the gas-phase reaction BMe2(NEtMe) → BHMe2 + MeN=CHMe by CCSD(T)//PBE0-D3(BJ) (remark: not checked against measurements) -> one-step activation enthalpy at 298 K 231.9 kJ mol⁻¹
gas-phase reaction Cd(OEt)2 → Cd(OH)(OEt) + C2H4 by ωB97M-V//PBE0-D3(BJ) (remark: not checked against measurements) -> one-step activation enthalpy at 298 K 243.9 kJ mol⁻¹, ΔG^‡ for one step at 298 K, 1 bar 240 kJ mol⁻¹, ΔG^‡ for one step at 500 K, 1 bar 238 kJ mol⁻¹, ΔG^‡ for one step at 700 K, 1 bar 236 kJ mol⁻¹
exchange reaction VOCl3(g) + AlH3(g) → VH(O)Cl2(g) + AlH2Cl(g) by r2SCAN-D4//ωB97X-D3(BJ) (remark: not checked against measurements; the saddle lies below the separated products) -> enthalpy barrier at 298 K with respect to the free reactants on the singlet potential energy surface -54.5 kJ mol⁻¹
the gas-phase reaction RhCl(CO)2 + H2 → RhH(CO)2 + HCl by r2SCAN-D4//PBE0-D3(BJ) (remark: not checked against measurements; the saddle lies below the separated products; a lower saddle may have been missed; oxidative addition wasn't searched) -> single-step enthalpy of the transition state relative to separated reactants at 298 K 36.9 kJ mol⁻¹
the gas-phase reaction HfF4 + H2O → HfF3(OH) + HF by CCSD(T)//PBE0-D3(BJ) (remark: not checked against measurements; the saddle lies below the separated products; the barrier from the reactants' complex may be much higher) -> single-step enthalpy of the transition state relative to separated reactants at 298 K 3.1 kJ mol⁻¹
vapor-phase conversion of TiCl4 to Ti((CH3)3CNH)Cl3 by protonolysis with (CH3)3CNH2 (byproduct HCl) by ωB97M-V//ωB97X-D3(BJ) (remark: this method missed its lab check on activation energies) -> enthalpy barrier at 298 K with respect to the free reactants on the singlet potential energy surface 53.8 kJ mol⁻¹
the gas-phase reaction Zr(MeCp)2Me(OMe) + NH3 → Zr(MeCp)Me(NH2)(OMe) + MeCpH by PBE0-D3(BJ) (remark: not checked against measurements; the barrier from the reactants' complex may be much higher) -> single-step enthalpy of the transition state relative to separated reactants at 298 K 127.6 kJ mol⁻¹, entropy of the transition state relative to the separated reactants at 298 K and 1 bar, single step -145 J/(mol K)
the gas-phase reaction Sn(OtBu)4 → Sn(OH)(OtBu)3 + Me2C=CH2 by PBE0-D3(BJ) (remark: not checked against measurements) -> one-step activation enthalpy at 298 K 226.7 kJ mol⁻¹, activation entropy ΔS‡ at T = 298 K and p = 1 bar for a single step 25 J/(mol K)
vapor-phase conversion of NbCl5 to Nb(CH3N(CH3)NH)Cl4 by protonolysis with (CH3)2NNH2 (byproduct HCl) by PBE0-D3(BJ)//ωB97X-D3(BJ) (remark: the same calculation in ωB97M-V missed its lab check on activation energies) -> enthalpy barrier at 298 K with respect to the free reactants on the singlet potential energy surface -23.8 kJ mol⁻¹
gas-phase protolysis Rh(cod)Cp + CH3OH → Rh(CH3O)(cod) + CpH, cod: 1,5-cyclooctadiene by r2SCAN-D4//ωB97X-D3(BJ) (remark: the same calculation in ωB97M-V missed its lab check on activation energies; the saddle lies below the separated products) -> enthalpy barrier at 298 K with respect to the free reactants on the singlet potential energy surface 82.1 kJ mol⁻¹
gas-phase reaction GeMe3(NHiPr) → GeHMe3 + HN=CMe2 by ωB97M(2)//PBE0-D3(BJ) (remark: not checked against measurements) -> one-step activation enthalpy at 298 K 297.0 kJ mol⁻¹
gas-phase reaction AlCl2(O2CH) → AlHCl2 + CO2 by ωB97M(2)//PBE0-D3(BJ) (remark: not checked against measurements) -> one-step activation enthalpy at 298 K 188.1 kJ mol⁻¹
gas-phase reaction Pt(CH3)2(cod) → Pt(cyclo[CH2CH2CHCHCH2CHCHCH])(CH3) + CH4, cod: 1,5-cyclooctadiene by r2SCAN+rVV10//PBE0-D3(BJ) (remark: the same calculation in ωB97M-V missed its lab check on main-group barriers; a bond opens before this saddle, over an unknown barrier) -> ΔH‡(298 K), single step 225.6 kJ mol⁻¹
gas-phase reaction Mo(NtBu)2(Me-amd)2 + NH3 → Mo(NtBu)2(NH2)(Me-amd) + HMe-amd, Me-amd: N,N'-dimethylacetamidinato by ωB97M(2)//ωB97M-V (remark: not checked against measurements; the saddle lies below the separated products; the barrier from the reactants' complex may be much higher) -> single-step enthalpy of the transition state relative to separated reactants at 298 K 21.9 kJ mol⁻¹
the gas-phase reaction SnMe3(NEt2) → SnHMe3 + EtN=CHMe by PBE0-D3(BJ) (remark: not checked against measurements) -> one-step activation enthalpy at 298 K 235.1 kJ mol⁻¹, activation entropy ΔS‡ at T = 298 K and p = 1 bar for a single step -8 J/(mol K)
gas-phase reaction CoCp(CO)2 + C6H5OH → Co(OC6H5)(CO)2 + CpH, second reactant: a molecular model of a phenolic hydroxyl; surface modeled: an oxidised carbon mask, or a resist by ωB97M-V//ωB97X-D3(BJ) (remark: not checked against measurements; part of the path wasn't followed, so the barrier may be higher) -> enthalpy barrier at 298 K with respect to the free reactants on the singlet potential energy surface 138.9 kJ mol⁻¹
gas-phase reaction Y(NHMe)3 → YH(NHMe)2 + HN=CH2 by ωB97M(2)//PBE0-D3(BJ) (remark: not checked against measurements; the saddle lies below the separated products) -> one-step activation enthalpy at 298 K 116.7 kJ mol⁻¹
gas-phase oxidative addition CoCp(CO) + SiH2Cl2 → Co(SiH2Cl)CpCl(CO) by r2SCAN-D4//ωB97X-D3(BJ) (remark: the same calculation in ωB97M-V missed its lab check on activation energies) -> transition-state enthalpy relative to the separated reactants at 298 K for the triplet pathway 20.6 kJ mol⁻¹
gas-phase reaction WCl5 + Si(NH2)4 → W(NH2)Cl4 + SiCl(NH2)3, second reactant: a molecular model of an amino group; surface modeled: silicon nitride by PBE0-D3(BJ)//ωB97X-D3(BJ) (remark: not checked against measurements; another of the model's groups binds in the highest saddle, which may lie too low; strong spin-orbit coupling is left out) -> H(TS) − H(separated reactants) at 298 K on the doublet (S = 1/2) surface -27.0 kJ mol⁻¹
gas-phase reaction Ru(C2H5)Cp(CO) + SiH3OH → RuH(OSiH3)(C2H5)Cp(CO), second reactant: a molecular model of a lone silanol, in its smallest model; surface modeled: silica by ωB97M-V//ωB97X-D3(BJ) (remark: not checked against measurements) -> enthalpy barrier at 298 K with respect to the free reactants on the singlet potential energy surface 81.7 kJ mol⁻¹
the gas-phase reaction Pb(OiPr)4 → Pb(OH)(OiPr)3 + propene by ωB97M-V (remark: not checked against measurements) -> one-step activation enthalpy at 298 K 245.1 kJ mol⁻¹, ΔG^‡ for one step at 298 K, 1 bar 239 kJ mol⁻¹, ΔG^‡ for one step at 500 K, 1 bar 235 kJ mol⁻¹, ΔG^‡ for one step at 700 K, 1 bar 231 kJ mol⁻¹, activation entropy ΔS‡ at T = 298 K and p = 1 bar for a single step 20 J/(mol K)
gas-phase reaction VBr4 + NH3 → VBr3(NH2) + HBr by PBE0-D3(BJ)//ωB97M-V (remark: not checked against measurements; the barrier from the reactants' complex may be much higher) -> single-step enthalpy of the transition state relative to separated reactants at 298 K 55.0 kJ mol⁻¹
the gas-phase reaction MoI4 + H2 → MoHI3 + HI by ωB97M-V//PBE0-D3(BJ) (remark: not checked against measurements; oxidative addition wasn't searched) -> single-step enthalpy of the transition state relative to separated reactants at 298 K 116.9 kJ mol⁻¹, single-step Gibbs energy of the transition state relative to separated reactants at 298 K and 1 bar 146 kJ mol⁻¹, single-step Gibbs energy of the transition state relative to separated reactants at 500 K and 1 bar 167 kJ mol⁻¹, single-step Gibbs energy of the transition state relative to separated reactants at 700 K and 1 bar 187 kJ mol⁻¹
the gas-phase protolysis MoO2Cl2 + CH3CH(CH3)OH → MoO2(CH3CH(CH3)O)Cl + HCl by PBE0-D3(BJ)//ωB97X-D3(BJ) (remark: the same calculation in ωB97M-V missed its lab check on activation energies) -> enthalpy barrier at 298 K with respect to the free reactants on the singlet potential energy surface 13.6 kJ mol⁻¹
gas-phase reaction ReF6 + NH3 → ReF5(NH2) + HF by ωB97M-V//PBE0-D3(BJ) (remark: not checked against measurements; spin-orbit coupling is treated only roughly; the barrier from the reactants' complex may be much higher) -> single-step enthalpy of the transition state relative to separated reactants at 298 K 63.2 kJ mol⁻¹, single-step Gibbs energy of the transition state relative to separated reactants at 298 K and 1 bar 109 kJ mol⁻¹, single-step Gibbs energy of the transition state relative to separated reactants at 500 K and 1 bar 141 kJ mol⁻¹, single-step Gibbs energy of the transition state relative to separated reactants at 700 K and 1 bar 173 kJ mol⁻¹
gas-phase reaction AlH(CH3)Br → Al(CH3) + HBr by PBE0-D3(BJ) (remark: the same calculation in ωB97M-V missed its lab check on main-group barriers; the saddle lies below the separated products) -> ΔH‡(298 K), single step 259.8 kJ mol⁻¹, one-step entropy of activation (298 K, 1 bar) 0 J/(mol K)
gas-phase reaction TaBr5 + HCl → TaBr4Cl + HBr by ωB97M-V//ωB97X-D3(BJ) (remark: this method missed its lab check on activation energies) -> enthalpy barrier at 298 K with respect to the free reactants on the singlet potential energy surface 16.6 kJ mol⁻¹
the gas-phase reaction Ga(OEt) → GaH + MeCHO by ωB97M(2)//PBE0-D3(BJ) (remark: not checked against measurements; the saddle lies below the separated products) -> one-step activation enthalpy at 298 K 169.1 kJ mol⁻¹
Rh(acac) + CH4 → RhH(acac)(CH3) (oxidative addition, gas phase), acac: acetylacetonate by r2SCAN-D4//ωB97X-D3(BJ) (remark: the same calculation in ωB97M-V missed its lab check on activation energies; a ground state's spin is unsure) -> transition-state enthalpy relative to the separated reactants at 298 K for the triplet pathway -20.9 kJ mol⁻¹
the gas-phase reaction PH2(NEtMe) → PH3 + MeN=CHMe by ωB97M-V//PBE0-D3(BJ) (remark: not checked against measurements) -> one-step activation enthalpy at 298 K 335.6 kJ mol⁻¹, ΔG^‡ for one step at 298 K, 1 bar 337 kJ mol⁻¹, ΔG^‡ for one step at 500 K, 1 bar 338 kJ mol⁻¹, ΔG^‡ for one step at 700 K, 1 bar 338 kJ mol⁻¹
gas-phase reaction Si(NMe2)3(NEtMe) → Si(NHMe)(NMe2)3 + C2H4 by r2SCAN-D4//PBE0-D3(BJ) (remark: not checked against measurements) -> one-step activation enthalpy at 298 K 274.3 kJ mol⁻¹
gas-phase reaction Rh(thd)3 + NH3 → Rh(NH2)(thd)2 + Hthd, thd: 2,2,6,6-tetramethyl-3,5-heptanedionato by r2SCAN-D4//PBE0-D3(BJ) (remark: not checked against measurements; the saddle lies below the separated products; a lower saddle may have been missed; the barrier from the reactants' complex may be much higher) -> single-step enthalpy of the transition state relative to separated reactants at 298 K 125.2 kJ mol⁻¹